Simulation summary

1. Be2CdSe3 in Cc: PBEsol E_f -0.7 eV per atom
2. Bi2InTe4 in Pbam: r2SCAN (remark: doubtful: it relaxed to a cell whose proportions differ from the given one's by over 8%) E_f -0.2 eV per atom